DFT results

## BaZnClF3 (Cmc21, no. 36)
HSE06, on the structure from r2SCAN results
HSE06 electronic dielectric constant: 2.62

## LiInTe2 (Pmc21, no. 26)
HSE06, on the structure from r2SCAN+rVV10 results
HSE06 electronic dielectric constant: 6.20